gaseous WEtF5 (name: ethylpentafluorotungsten) was studied in ωB97X-D3(BJ), where its r(W-C) (center to ligand) equals 2.106 angstrom, its length of the shortest bond between central W and ligand F equals 1.846 angstrom, its center-to-ligand d_max(W–F) equals 1.858 angstrom, its narrowest C–W–F angle equals 81 °, its largest angle subtended at W by C and F equals 151 ° and its θ_min(F–W–F) equals 82 °.

Within ωB97X-D3(BJ), gaseous W(C6H6)2 (name: bis(benzene)tungsten) is found to have a r(W-C) (center to ligand) of 2.275 angstrom and a C6H6-W-C6H6 angle of 180 degrees.

gaseous W(iPr)F5⁻ (doublet, anion of: pentafluoro(isopropyl)tungsten) was studied in ωB97X-D3(BJ), where its r(W-C) (center to ligand) equals 2.177 angstrom, its length of the shortest bond between central W and ligand F equals 1.869 angstrom, its center-to-ligand d_max(W–F) equals 1.967 angstrom, its narrowest C–W–F angle equals 82 °, its largest angle subtended at W by C and F equals 166 ° and its θ_min(F–W–F) equals 83 °.

Within ωB97X-D3(BJ), gaseous W(CO)(NH3) (name: ammine(carbonyl)tungsten) is found to have a W-C internuclear distance of 2.024 angstrom, a W-N internuclear distance of 2.222 angstrom and a θ(C–W–N) of 180 °.